{"compound": "Cl on the Ru site at the coincidence interface between RuAl(110) and Ti-terminated TiN(111)", "system": "area per solute 1.64 nm², supercell with 13:21 surface cells, rotation angle 11.3°, in-plane strains in TiN of 1.7% and -1.2%", "method": "r2SCAN", "remark": "not checked against measurements; an idealized interface, with no sites tried inside the TiN; the conductor would break within itself first", "segregation energy at the TiN fracture surface relative to substitutional solute in bulk RuAl (negative if favourable) [eV]": -5.98}
{"compound": "gas-phase reaction MoOF4 + Si(NH2)(OSiH3)3 → Mo(NHSi(OSiH3)3)(OH)F4", "system": "second reactant: a molecular model of an amino group on oxide; surface modeled: silicon oxynitride", "method": "transition-state theory with Eckart tunneling on ωB97M-V//ωB97X-D3(BJ)", "remark": "not checked against measurements", "decadic logarithm of the fraction of reactive collisions in the infinite-pressure limit at 100 °C": -26.2, "decadic logarithm of the fraction of reactive collisions in the infinite-pressure limit at 200 °C": -22.3, "decadic logarithm of the fraction of reactive collisions in the infinite-pressure limit at 300 °C": -19.8, "decadic logarithm of the fraction of reactive collisions in the infinite-pressure limit at 400 °C": -17.9}